Relaxed structures from a DFT study of these cases:
- a 2-atom Mg cluster on α-cristobalite SiO2(101) with 4.9 F per nm²
- a single Mg adatom on α-cristobalite SiO2(101) with 4.9 F per nm²
- a 3-atom Mg cluster on α-cristobalite SiO2(101) with 4.9 F per nm²
- a 4-atom Mg cluster on α-cristobalite SiO2(101) with 4.9 F per nm²
- a 5-atom Mg cluster on α-cristobalite SiO2(101) with 4.9 F per nm²
- a 6-atom Mg cluster on α-cristobalite SiO2(101) with 4.9 F per nm²

They can include metastable forms and reference structures, such as a clean host or a free molecule. Learned potentials proposed many of the starting structures, and made any amorphous part.

A slab (F8H8Mg5O56Si32), relaxed in PBEsol with the first 40 atoms held:
109
Lattice="12.8567 0 0 -2.0524 12.6918 0 0 0 26.7" pbc="T T F"
H 7.08 2.814 2
H 3.353 5.987 2
H -0.375 9.16 2
H 8.755 12.333 2
H 1.73 0.184 2.474
H 10.859 3.357 2.474
H 7.132 6.53 2.474
H 3.405 9.703 2.474
O 5.86 1.102 3.332
O 2.133 4.275 3.332
O 11.262 7.448 3.332
O 7.535 10.621 3.332
Si 6.589 2.542 3.355
Si 2.862 5.715 3.355
Si -0.866 8.888 3.355
Si 8.264 12.061 3.355
Si 2.254 0.294 3.843
O 9.267 0.518 3.774
Si 11.383 3.467 3.843
O 5.539 3.691 3.774
Si 7.656 6.64 3.843
O 1.812 6.864 3.774
Si 3.929 9.813 3.843
O 10.941 10.037 3.774
O 0 2.816 3.898
O 9.129 5.989 3.898
O 5.402 9.162 3.898
O 1.675 12.335 3.898
Si 5.232 0.017 4.345
O 2.383 1.84 4.29
Si 1.505 3.19 4.345
O 11.512 5.013 4.29
Si 10.634 6.363 4.345
O 7.785 8.186 4.29
Si 6.907 9.536 4.345
O 4.058 11.359 4.29
O 7.806 2.578 4.414
O 4.078 5.75 4.414
O 0.351 8.923 4.414
O 9.48 12.096 4.414
Si 9.107 1.718 4.858
O 10.414 2.675 4.883
Si 5.379 4.891 4.858
O 6.687 5.848 4.883
Si 1.652 8.065 4.857
O 2.96 9.022 4.882
Si 10.781 11.237 4.859
O -0.768 12.194 4.882
O 5.263 0.642 5.845
O 1.534 3.808 5.848
O 10.661 6.982 5.848
O 6.942 10.164 5.844
O 8.9 1.13 6.353
O 5.173 4.308 6.356
O 1.448 7.481 6.354
O 10.578 10.65 6.355
Si 4.699 0.364 7.339
Si 0.977 3.539 7.346
Si 10.111 6.71 7.348
O 5.641 8.436 7.322
Si 6.382 9.879 7.337
O 1.895 11.618 7.329
O 0.223 2.105 7.355
O 9.363 5.272 7.359
O -0.07 4.707 7.748
O 5.324 11.034 7.747
O 3.653 1.528 7.75
O 9.06 7.874 7.755
O 10.973 0.599 7.932
Si 9.504 1.276 7.856
O 7.25 3.776 7.928
Si 5.78 4.45 7.857
O 3.526 6.957 7.929
Si 2.055 7.629 7.854
O -0.209 10.124 7.942
Si -1.679 10.802 7.859
O 9.66 2.827 8.295
O 5.936 6.004 8.297
Si 5.037 7.342 8.347
O 2.208 9.184 8.292
O -1.519 12.355 8.291
O 5.907 0.399 8.418
Si 12.48 0.995 8.365
O 2.188 3.586 8.421
Si 8.756 4.163 8.366
O 11.323 6.765 8.42
O 7.585 9.927 8.42
Si 1.301 10.517 8.352
Si 3.494 2.726 8.834
Si -0.231 5.902 8.832
Si 8.895 9.073 8.834
Si 5.165 12.236 8.824
O 8.518 0.497 8.872
O 4.799 3.672 8.877
O 1.076 6.85 8.875
O 10.192 10.031 8.878
F 12.511 1.56 9.838
F 8.788 4.727 9.84
F 5.089 7.946 9.811
F 1.362 11.108 9.821
F 3.284 2.123 10.274
F -0.441 5.298 10.272
F 8.681 8.482 10.278
F 4.955 11.639 10.269
Mg 2.903 6.253 12.16
Mg 0.212 8.582 12.275
Mg 3.326 9.426 12.903
Mg 5.723 7.365 13.165
Mg 0.968 11.54 13.174

A slab (F8H8Mg5O56Si32), relaxed in rev-vdW-DF2 with the first 40 atoms held:
109
Lattice="12.8567 0 0 -2.0524 12.6918 0 0 0 26.7" pbc="T T F"
H 7.08 2.814 2
H 3.353 5.987 2
H -0.375 9.16 2
H 8.755 12.333 2
H 1.73 0.184 2.474
H 10.859 3.357 2.474
H 7.132 6.53 2.474
H 3.405 9.703 2.474
O 5.86 1.102 3.332
O 2.133 4.275 3.332
O 11.262 7.448 3.332
O 7.535 10.621 3.332
Si 6.589 2.542 3.355
Si 2.862 5.715 3.355
Si -0.866 8.888 3.355
Si 8.264 12.061 3.355
Si 2.254 0.294 3.843
O 9.267 0.518 3.774
Si 11.383 3.467 3.843
O 5.539 3.691 3.774
Si 7.656 6.64 3.843
O 1.812 6.864 3.774
Si 3.929 9.813 3.843
O 10.941 10.037 3.774
O 0 2.816 3.898
O 9.129 5.989 3.898
O 5.402 9.162 3.898
O 1.675 12.335 3.898
Si 5.232 0.017 4.345
O 2.383 1.84 4.29
Si 1.505 3.19 4.345
O 11.512 5.013 4.29
Si 10.634 6.363 4.345
O 7.785 8.186 4.29
Si 6.907 9.536 4.345
O 4.058 11.359 4.29
O 7.806 2.578 4.414
O 4.078 5.75 4.414
O 0.351 8.923 4.414
O 9.48 12.096 4.414
Si 9.105 1.715 4.865
O 10.416 2.674 4.893
Si 5.377 4.887 4.865
O 6.688 5.847 4.892
Si 1.65 8.061 4.864
O 2.961 9.02 4.893
Si 10.779 11.234 4.865
O -0.766 12.193 4.892
O 5.266 0.656 5.844
O 1.536 3.82 5.847
O 10.661 6.996 5.846
O 6.944 10.178 5.843
O 8.892 1.111 6.357
O 5.163 4.287 6.359
O 1.432 7.46 6.355
O 10.565 10.631 6.357
Si 4.688 0.366 7.333
O 0.223 2.092 7.332
Si 0.965 3.539 7.34
O 9.361 5.26 7.334
Si 10.095 6.712 7.341
O 5.637 8.427 7.292
Si 6.369 9.881 7.331
O 1.897 11.607 7.298
O 3.625 1.521 7.746
O -0.098 4.7 7.739
O 5.296 11.029 7.743
O 9.029 7.866 7.75
O 10.979 0.569 7.929
Si 9.507 1.253 7.859
O 7.254 3.746 7.923
Si 5.781 4.428 7.86
O 3.527 6.922 7.912
Si 2.054 7.603 7.854
O -0.204 10.09 7.924
Si -1.676 10.776 7.859
O 9.675 2.812 8.289
O 5.951 5.989 8.286
Si 5.041 7.325 8.32
O 2.226 9.164 8.28
Si 1.31 10.498 8.324
O -1.501 12.336 8.283
O 5.889 0.402 8.426
Si 12.491 0.976 8.35
O 2.171 3.589 8.428
Si 8.764 4.148 8.351
O 11.304 6.768 8.424
O 7.566 9.928 8.427
Si 3.475 2.719 8.84
Si -0.251 5.894 8.834
Si 8.876 9.065 8.839
Si 5.146 12.229 8.829
O 8.512 0.481 8.878
O 4.793 3.655 8.883
O 1.067 6.834 8.88
O 10.186 10.013 8.883
F 12.526 1.558 9.825
F 8.796 4.732 9.824
F 5.084 7.953 9.78
F 1.369 11.108 9.79
F 3.261 2.1 10.279
F -0.469 5.274 10.271
F 8.657 8.462 10.284
F 4.934 11.621 10.275
Mg 2.945 6.101 12.147
Mg 0.082 8.62 12.279
Mg 3.327 9.387 12.804
Mg 1.011 11.733 13.045
Mg 5.911 7.352 13.055

A slab (F8H8Mg5O56Si32), relaxed in PBEsol with the first 40 atoms held:
109
Lattice="12.8567 0 0 -2.0524 12.6918 0 0 0 26.7" pbc="T T F"
H 7.08 2.814 2
H 3.353 5.987 2
H -0.375 9.16 2
H 8.755 12.333 2
H 1.73 0.184 2.474
H 10.859 3.357 2.474
H 7.132 6.53 2.474
H 3.405 9.703 2.474
O 5.86 1.102 3.332
O 2.133 4.275 3.332
O 11.262 7.448 3.332
O 7.535 10.621 3.332
Si 6.589 2.542 3.355
Si 2.862 5.715 3.355
Si -0.866 8.888 3.355
Si 8.264 12.061 3.355
Si 2.254 0.294 3.843
O 9.267 0.518 3.774
Si 11.383 3.467 3.843
O 5.539 3.691 3.774
Si 7.656 6.64 3.843
O 1.812 6.864 3.774
Si 3.929 9.813 3.843
O 10.941 10.037 3.774
O 0 2.816 3.898
O 9.129 5.989 3.898
O 5.402 9.162 3.898
O 1.675 12.335 3.898
Si 5.232 0.017 4.345
O 2.383 1.84 4.29
Si 1.505 3.19 4.345
O 11.512 5.013 4.29
Si 10.634 6.363 4.345
O 7.785 8.186 4.29
Si 6.907 9.536 4.345
O 4.058 11.359 4.29
O 7.806 2.578 4.414
O 4.078 5.75 4.414
O 0.351 8.923 4.414
O 9.48 12.096 4.414
Si 9.106 1.718 4.857
O 10.414 2.675 4.883
Si 5.38 4.892 4.858
O 6.687 5.849 4.881
Si 1.652 8.064 4.859
O 2.959 9.022 4.881
Si 10.781 11.237 4.858
O -0.768 12.194 4.882
O 5.263 0.634 5.847
O 1.528 3.805 5.849
O 10.668 6.99 5.844
O 6.935 10.161 5.846
O 8.898 1.132 6.353
O 5.182 4.308 6.356
O 1.45 7.479 6.356
O 10.573 10.649 6.354
Si 4.695 0.366 7.34
Si 0.969 3.539 7.347
O 9.355 5.272 7.321
Si 10.104 6.71 7.336
O 5.617 8.449 7.328
Si 6.369 9.884 7.338
O 1.89 11.623 7.349
O 0.213 2.104 7.357
O 3.643 1.532 7.733
O 9.047 7.869 7.741
O -0.076 4.707 7.751
O 5.324 11.051 7.75
O 10.966 0.598 7.939
Si 9.5 1.282 7.856
Si 5.778 4.459 7.861
O 3.515 6.957 7.948
Si 2.045 7.632 7.863
O -0.215 10.121 7.941
Si -1.683 10.798 7.857
O 7.251 3.789 7.951
O 9.664 2.835 8.288
Si 8.765 4.173 8.35
O 5.931 6.014 8.296
O 2.204 9.186 8.293
O -1.528 12.351 8.294
O 5.9 0.413 8.423
Si 12.473 0.992 8.367
O 2.177 3.581 8.424
O 11.302 6.755 8.423
Si 5.024 7.35 8.358
O 7.576 9.923 8.419
Si 1.293 10.515 8.364
Si 3.486 2.725 8.82
Si -0.242 5.903 8.835
Si 8.886 9.067 8.82
Si 5.159 12.25 8.829
O 8.509 0.516 8.876
O 4.793 3.668 8.865
O 1.049 6.868 8.877
O 10.184 10.022 8.874
F 12.509 1.556 9.841
F 8.841 4.771 9.813
F 5.1 7.958 9.815
F 1.331 11.09 9.834
F 3.292 2.102 10.257
F -0.456 5.309 10.276
F 8.676 8.465 10.264
F 4.954 11.66 10.275
Mg 3.62 5.509 12.214
Mg 6.892 5.822 12.238
Mg 5.796 3.075 12.555
Mg 8.498 3.821 14.115
Mg 5.601 5.015 14.765

A slab (F8H8Mg5O56Si32), relaxed in rev-vdW-DF2 with the first 40 atoms held:
109
Lattice="12.8567 0 0 -2.0524 12.6918 0 0 0 26.7" pbc="T T F"
H 7.08 2.814 2
H 3.353 5.987 2
H -0.375 9.16 2
H 8.755 12.333 2
H 1.73 0.184 2.474
H 10.859 3.357 2.474
H 7.132 6.53 2.474
H 3.405 9.703 2.474
O 5.86 1.102 3.332
O 2.133 4.275 3.332
O 11.262 7.448 3.332
O 7.535 10.621 3.332
Si 6.589 2.542 3.355
Si 2.862 5.715 3.355
Si -0.866 8.888 3.355
Si 8.264 12.061 3.355
Si 2.254 0.294 3.843
O 9.267 0.518 3.774
Si 11.383 3.467 3.843
O 5.539 3.691 3.774
Si 7.656 6.64 3.843
O 1.812 6.864 3.774
Si 3.929 9.813 3.843
O 10.941 10.037 3.774
O 0 2.816 3.898
O 9.129 5.989 3.898
O 5.402 9.162 3.898
O 1.675 12.335 3.898
Si 5.232 0.017 4.345
O 2.383 1.84 4.29
Si 1.505 3.19 4.345
O 11.512 5.013 4.29
Si 10.634 6.363 4.345
O 7.785 8.186 4.29
Si 6.907 9.536 4.345
O 4.058 11.359 4.29
O 7.806 2.578 4.414
O 4.078 5.75 4.414
O 0.351 8.923 4.414
O 9.48 12.096 4.414
Si 9.105 1.715 4.864
O 10.416 2.674 4.893
Si 5.378 4.888 4.865
O 6.688 5.848 4.892
Si 1.65 8.06 4.865
O 2.961 9.02 4.892
Si 10.779 11.234 4.864
O -0.766 12.193 4.892
O 5.266 0.65 5.845
O 1.531 3.825 5.845
O 10.669 7.003 5.843
O 6.939 10.176 5.844
O 8.89 1.11 6.355
O 5.168 4.288 6.36
O 1.434 7.458 6.357
O 10.566 10.631 6.357
Si 4.69 0.374 7.337
O 0.218 2.099 7.333
Si 0.959 3.546 7.339
O 9.358 5.269 7.314
Si 10.096 6.719 7.335
O 5.624 8.442 7.312
Si 6.362 9.891 7.335
O 1.897 11.618 7.331
O 3.626 1.535 7.729
O -0.1 4.707 7.745
O 9.029 7.874 7.742
O 5.303 11.051 7.745
O 10.979 0.569 7.926
Si 9.51 1.259 7.855
O 7.258 3.754 7.938
Si 5.785 4.437 7.862
O 3.524 6.92 7.922
Si 2.053 7.608 7.857
O -0.202 10.094 7.931
Si -1.672 10.781 7.856
Si 12.489 0.979 8.347
O 9.686 2.819 8.274
Si 8.776 4.155 8.337
O 5.952 5.999 8.285
Si 5.034 7.332 8.337
O 2.228 9.168 8.28
Si 1.311 10.5 8.347
O -1.501 12.34 8.281
O 5.893 0.428 8.428
O 2.166 3.599 8.425
O 11.296 6.772 8.427
O 7.565 9.939 8.427
Si 3.471 2.727 8.825
Si -0.254 5.903 8.838
Si 8.875 9.074 8.828
Si 5.148 12.25 8.833
O 8.515 0.5 8.884
O 4.789 3.664 8.879
O 1.058 6.849 8.884
O 10.188 10.018 8.881
F 12.52 1.557 9.824
F 8.843 4.749 9.808
F 5.081 7.941 9.803
F 1.346 11.079 9.823
F 3.259 2.097 10.262
F -0.474 5.295 10.279
F 8.663 8.466 10.274
F 4.935 11.647 10.279
Mg 6.914 5.912 12.287
Mg 3.528 5.539 12.354
Mg 5.854 3.071 12.484
Mg 8.686 3.755 14.044
Mg 5.681 4.913 14.851

A slab (F8H8Mg6O56Si32), relaxed in r2SCAN+rVV10 with the first 40 atoms held:
110
Lattice="12.8567 0 0 -2.0524 12.6918 0 0 0 26.7" pbc="T T F"
H 7.08 2.814 2
H 3.353 5.987 2
H -0.375 9.16 2
H 8.755 12.333 2
H 1.73 0.184 2.474
H 10.859 3.357 2.474
H 7.132 6.53 2.474
H 3.405 9.703 2.474
O 5.86 1.102 3.332
O 2.133 4.275 3.332
O 11.262 7.448 3.332
O 7.535 10.621 3.332
Si 6.589 2.542 3.355
Si 2.862 5.715 3.355
Si -0.866 8.888 3.355
Si 8.264 12.061 3.355
Si 2.254 0.294 3.843
O 9.267 0.518 3.774
Si 11.383 3.467 3.843
O 5.539 3.691 3.774
Si 7.656 6.64 3.843
O 1.812 6.864 3.774
Si 3.929 9.813 3.843
O 10.941 10.037 3.774
O 0 2.816 3.898
O 9.129 5.989 3.898
O 5.402 9.162 3.898
O 1.675 12.335 3.898
Si 5.232 0.017 4.345
O 2.383 1.84 4.29
Si 1.505 3.19 4.345
O 11.512 5.013 4.29
Si 10.634 6.363 4.345
O 7.785 8.186 4.29
Si 6.907 9.536 4.345
O 4.058 11.359 4.29
O 7.806 2.578 4.414
O 4.078 5.75 4.414
O 0.351 8.923 4.414
O 9.48 12.096 4.414
Si 9.104 1.718 4.848
Si 5.376 4.891 4.847
Si 1.65 8.065 4.847
Si 10.779 11.237 4.848
O 10.408 2.673 4.868
O 6.681 5.847 4.868
O 2.954 9.021 4.867
O -0.773 12.193 4.867
O 5.266 0.653 5.831
O 1.53 3.822 5.832
O 10.66 6.993 5.834
O 6.946 10.178 5.828
O 8.898 1.123 6.333
O 5.171 4.297 6.333
O 1.449 7.472 6.333
O 10.578 10.643 6.333
Si 4.7 0.38 7.317
O 0.231 2.12 7.329
Si 0.972 3.556 7.324
O 9.366 5.286 7.33
Si 10.108 6.722 7.327
O 5.641 8.457 7.284
Si 6.38 9.894 7.31
O 1.901 11.637 7.303
O 3.66 1.542 7.725
O -0.073 4.715 7.731
O 9.061 7.881 7.734
O 5.327 11.049 7.714
Si 9.507 1.277 7.825
Si 5.783 4.454 7.823
Si 2.057 7.627 7.825
Si -1.676 10.803 7.827
O 10.977 0.616 7.897
O 7.252 3.79 7.893
O 3.531 6.972 7.895
O -0.205 10.142 7.908
O 9.651 2.83 8.244
O 5.933 6.01 8.232
O 2.204 9.186 8.232
O -1.526 12.358 8.238
Si 12.485 0.999 8.317
Si 8.76 4.167 8.317
Si 5.044 7.348 8.29
Si 1.308 10.519 8.299
O 5.908 0.408 8.388
O 2.19 3.6 8.381
O 11.321 6.769 8.389
O 7.581 9.931 8.387
O 8.519 0.5 8.835
Si 3.493 2.747 8.791
O 4.798 3.686 8.839
Si -0.232 5.916 8.804
O 1.076 6.85 8.834
Si 8.891 9.086 8.797
O 10.187 10.037 8.837
Si 5.166 12.25 8.781
F 5.112 7.949 9.745
F 12.52 1.559 9.785
F 8.792 4.728 9.785
F 1.378 11.109 9.76
F 3.276 2.144 10.223
F -0.444 5.31 10.232
F 8.675 8.496 10.234
F 4.951 11.632 10.211
Mg -0.63 9.142 12.02
Mg 2.445 8.492 12.336
Mg 5.267 1.155 12.982
Mg 5.446 8.014 13.123
Mg 1.113 11.538 13.057
Mg 4.48 10.997 13.31

A slab (F8H8Mg6O56Si32), relaxed in r2SCAN+rVV10 with the first 40 atoms held:
110
Lattice="12.8567 0 0 -2.0524 12.6918 0 0 0 26.7" pbc="T T F"
H 7.08 2.814 2
H 3.353 5.987 2
H -0.375 9.16 2
H 8.755 12.333 2
H 1.73 0.184 2.474
H 10.859 3.357 2.474
H 7.132 6.53 2.474
H 3.405 9.703 2.474
O 5.86 1.102 3.332
O 2.133 4.275 3.332
O 11.262 7.448 3.332
O 7.535 10.621 3.332
Si 6.589 2.542 3.355
Si 2.862 5.715 3.355
Si -0.866 8.888 3.355
Si 8.264 12.061 3.355
Si 2.254 0.294 3.843
O 9.267 0.518 3.774
Si 11.383 3.467 3.843
O 5.539 3.691 3.774
Si 7.656 6.64 3.843
O 1.812 6.864 3.774
Si 3.929 9.813 3.843
O 10.941 10.037 3.774
O 0 2.816 3.898
O 9.129 5.989 3.898
O 5.402 9.162 3.898
O 1.675 12.335 3.898
Si 5.232 0.017 4.345
O 2.383 1.84 4.29
Si 1.505 3.19 4.345
O 11.512 5.013 4.29
Si 10.634 6.363 4.345
O 7.785 8.186 4.29
Si 6.907 9.536 4.345
O 4.058 11.359 4.29
O 7.806 2.578 4.414
O 4.078 5.75 4.414
O 0.351 8.923 4.414
O 9.48 12.096 4.414
Si 9.103 1.718 4.847
Si 5.376 4.892 4.846
Si 1.649 8.065 4.845
Si 10.778 11.237 4.847
O 10.408 2.673 4.866
O 6.68 5.846 4.866
O 2.953 9.02 4.865
O -0.774 12.192 4.865
O 5.262 0.654 5.83
O 1.53 3.817 5.835
O 10.659 6.991 5.834
O 6.948 10.173 5.829
O 8.9 1.123 6.332
O 5.173 4.3 6.332
O 1.45 7.472 6.331
O 10.581 10.644 6.334
Si 4.696 0.381 7.314
O 0.225 2.122 7.332
Si 0.974 3.554 7.327
O 9.363 5.29 7.33
Si 10.107 6.724 7.327
O 5.641 8.457 7.287
Si 6.383 9.893 7.313
O 1.898 11.639 7.295
O 3.657 1.541 7.727
O -0.066 4.718 7.73
O 9.063 7.887 7.729
O 5.332 11.051 7.709
Si 9.505 1.279 7.824
Si 5.782 4.453 7.824
Si 2.055 7.632 7.823
Si -1.676 10.804 7.828
O 10.976 0.619 7.896
O 7.253 3.795 7.889
O 3.529 6.976 7.889
O -0.204 10.145 7.906
O 9.649 2.832 8.237
O 5.927 6.011 8.233
O 2.205 9.191 8.222
O -1.528 12.36 8.233
Si 12.483 0.999 8.318
Si 8.759 4.17 8.317
Si 5.041 7.349 8.288
Si 1.309 10.523 8.296
O 5.909 0.406 8.379
O 2.191 3.591 8.385
O 11.322 6.767 8.386
O 7.584 9.929 8.388
O 8.515 0.502 8.831
Si 3.493 2.74 8.8
O 4.799 3.678 8.834
Si -0.232 5.917 8.803
O 1.068 6.862 8.829
Si 8.894 9.084 8.801
O 10.188 10.037 8.836
Si 5.164 12.249 8.777
F 5.101 7.952 9.744
F 12.518 1.553 9.787
F 8.792 4.726 9.785
F 1.384 11.116 9.755
F 3.288 2.133 10.229
F -0.442 5.318 10.233
F 8.683 8.49 10.234
F 4.948 11.633 10.207
Mg 2.195 8.135 12.201
Mg 4.155 5.67 12.325
Mg 0.263 10.554 12.795
Mg 5.463 8.433 13.069
Mg 6.453 11.402 13.214
Mg 3.327 11.109 13.354

A slab (F8H8Mg6O56Si32), relaxed in r2SCAN+rVV10 with the first 40 atoms held:
110
Lattice="12.8567 0 0 -2.0524 12.6918 0 0 0 26.7" pbc="T T F"
H 7.08 2.814 2
H 3.353 5.987 2
H -0.375 9.16 2
H 8.755 12.333 2
H 1.73 0.184 2.474
H 10.859 3.357 2.474
H 7.132 6.53 2.474
H 3.405 9.703 2.474
O 5.86 1.102 3.332
O 2.133 4.275 3.332
O 11.262 7.448 3.332
O 7.535 10.621 3.332
Si 6.589 2.542 3.355
Si 2.862 5.715 3.355
Si -0.866 8.888 3.355
Si 8.264 12.061 3.355
Si 2.254 0.294 3.843
O 9.267 0.518 3.774
Si 11.383 3.467 3.843
O 5.539 3.691 3.774
Si 7.656 6.64 3.843
O 1.812 6.864 3.774
Si 3.929 9.813 3.843
O 10.941 10.037 3.774
O 0 2.816 3.898
O 9.129 5.989 3.898
O 5.402 9.162 3.898
O 1.675 12.335 3.898
Si 5.232 0.017 4.345
O 2.383 1.84 4.29
Si 1.505 3.19 4.345
O 11.512 5.013 4.29
Si 10.634 6.363 4.345
O 7.785 8.186 4.29
Si 6.907 9.536 4.345
O 4.058 11.359 4.29
O 7.806 2.578 4.414
O 4.078 5.75 4.414
O 0.351 8.923 4.414
O 9.48 12.096 4.414
Si 9.104 1.718 4.846
Si 5.376 4.892 4.846
Si 1.649 8.065 4.845
Si 10.778 11.237 4.846
O 10.408 2.673 4.866
O 6.68 5.847 4.865
O 2.953 9.02 4.865
O -0.774 12.192 4.865
O 5.262 0.652 5.831
O 1.531 3.817 5.834
O 10.659 6.99 5.834
O 6.947 10.173 5.829
O 8.901 1.124 6.332
O 5.174 4.301 6.333
O 1.449 7.472 6.329
O 10.581 10.644 6.333
Si 4.7 0.379 7.317
O 0.232 2.117 7.329
Si 0.977 3.551 7.327
O 9.366 5.286 7.329
Si 10.109 6.721 7.327
O 5.644 8.455 7.285
Si 6.385 9.891 7.313
O 1.903 11.636 7.3
O 3.661 1.538 7.732
O -0.066 4.711 7.731
O 9.065 7.881 7.734
O 5.333 11.046 7.715
Si 9.509 1.278 7.823
Si 5.783 4.453 7.824
Si 2.058 7.627 7.819
Si -1.674 10.802 7.827
O 10.979 0.619 7.892
O 7.254 3.794 7.888
O 3.532 6.974 7.885
O -0.202 10.143 7.902
O 9.65 2.831 8.239
O 5.93 6.01 8.234
O 2.206 9.186 8.223
O -1.526 12.357 8.234
Si 12.486 0.997 8.316
Si 8.76 4.168 8.316
Si 5.042 7.347 8.287
Si 1.311 10.518 8.296
O 5.915 0.405 8.379
O 2.194 3.59 8.385
O 11.325 6.763 8.385
O 7.587 9.926 8.386
O 8.521 0.499 8.831
Si 3.496 2.74 8.801
O 4.801 3.68 8.835
Si -0.23 5.912 8.801
O 1.074 6.853 8.826
Si 8.896 9.082 8.801
O 10.191 10.034 8.834
Si 5.169 12.248 8.779
F 5.101 7.951 9.742
F 12.519 1.554 9.784
F 8.791 4.726 9.784
F 1.381 11.103 9.758
F 3.29 2.14 10.233
F -0.439 5.314 10.232
F 8.685 8.494 10.236
F 4.954 11.639 10.212
Mg 2.141 7.972 12.14
Mg 4.568 6 12.512
Mg -0.271 9.973 12.471
Mg 5.213 9.012 13.17
Mg 2.544 11.171 13.236
Mg 5.524 12.114 13.441

A slab (F8H8Mg6O56Si32), relaxed in r2SCAN+rVV10 with the first 40 atoms held:
110
Lattice="12.8567 0 0 -2.0524 12.6918 0 0 0 26.7" pbc="T T F"
H 7.08 2.814 2
H 3.353 5.987 2
H -0.375 9.16 2
H 8.755 12.333 2
H 1.73 0.184 2.474
H 10.859 3.357 2.474
H 7.132 6.53 2.474
H 3.405 9.703 2.474
O 5.86 1.102 3.332
O 2.133 4.275 3.332
O 11.262 7.448 3.332
O 7.535 10.621 3.332
Si 6.589 2.542 3.355
Si 2.862 5.715 3.355
Si -0.866 8.888 3.355
Si 8.264 12.061 3.355
Si 2.254 0.294 3.843
O 9.267 0.518 3.774
Si 11.383 3.467 3.843
O 5.539 3.691 3.774
Si 7.656 6.64 3.843
O 1.812 6.864 3.774
Si 3.929 9.813 3.843
O 10.941 10.037 3.774
O 0 2.816 3.898
O 9.129 5.989 3.898
O 5.402 9.162 3.898
O 1.675 12.335 3.898
Si 5.232 0.017 4.345
O 2.383 1.84 4.29
Si 1.505 3.19 4.345
O 11.512 5.013 4.29
Si 10.634 6.363 4.345
O 7.785 8.186 4.29
Si 6.907 9.536 4.345
O 4.058 11.359 4.29
O 7.806 2.578 4.414
O 4.078 5.75 4.414
O 0.351 8.923 4.414
O 9.48 12.096 4.414
Si 9.103 1.718 4.847
Si 5.376 4.891 4.847
Si 1.649 8.065 4.845
Si 10.778 11.237 4.848
O 10.408 2.673 4.867
O 6.68 5.847 4.866
O 2.954 9.02 4.866
O -0.774 12.192 4.866
O 5.265 0.659 5.828
O 1.531 3.817 5.834
O 10.659 6.992 5.834
O 6.946 10.169 5.831
O 8.9 1.122 6.332
O 5.172 4.301 6.334
O 1.446 7.471 6.33
O 10.58 10.644 6.334
Si 4.699 0.377 7.311
O 0.225 2.118 7.328
Si 0.975 3.551 7.326
O 9.365 5.288 7.329
Si 10.108 6.723 7.327
O 5.644 8.453 7.298
Si 6.385 9.889 7.316
O 1.906 11.631 7.277
O 3.654 1.531 7.729
O -0.067 4.713 7.729
O 9.063 7.883 7.734
O 5.332 11.046 7.713
Si 9.506 1.277 7.825
Si 5.78 4.451 7.827
Si 2.055 7.626 7.82
Si -1.674 10.802 7.828
O 10.976 0.617 7.897
O 7.252 3.795 7.889
O 3.528 6.971 7.883
O -0.2 10.146 7.9
O 9.649 2.83 8.238
O 5.923 6.006 8.242
O 2.205 9.185 8.226
O -1.526 12.358 8.234
Si 12.484 0.997 8.317
Si 8.759 4.168 8.315
Si 5.037 7.345 8.296
Si 1.315 10.521 8.284
O 5.908 0.4 8.38
O 2.191 3.585 8.385
O 11.324 6.766 8.385
O 7.589 9.93 8.388
O 8.515 0.5 8.832
Si 3.493 2.733 8.8
O 4.799 3.67 8.835
Si -0.232 5.912 8.803
O 1.072 6.853 8.829
Si 8.897 9.083 8.804
O 10.193 10.033 8.836
Si 5.165 12.246 8.779
F 1.398 11.129 9.737
F 12.52 1.555 9.786
F 8.793 4.726 9.784
F 5.076 7.945 9.753
F 3.285 2.127 10.23
F -0.447 5.308 10.23
F 8.684 8.493 10.238
F 4.951 11.633 10.211
Mg 3.207 6.075 12.237
Mg 1.338 8.623 12.271
Mg -0.381 11.243 12.606
Mg 4.641 8.746 13.114
Mg 2.704 11.6 13.198
Mg 5.838 11.626 13.415
